Calculations on NbSiP in I4/mmm with r2SCAN yield a mean interband ε2 from 800 to 2500 nm of 28.

Calculations on Y8Ge3AsTe4 in R-3m with r2SCAN+rVV10 yield a states at the Fermi level per eV per atom of its element (Te 5p) of 0.040.

Calculations on NiMn2V3P6O24 in R3 with r2SCAN+U yield a computed least direct gap slope with log volume of -0.08 eV, a log moment slope with log volume of 0.14 and a hydrostatic bulk modulus of 135 GPa.

With r2SCAN, we obtain for Ag6Pt7 in R-3m a mean Bader charge (Pt) of -0.25 e and a mean Bader charge (Ag) of 0.29 e.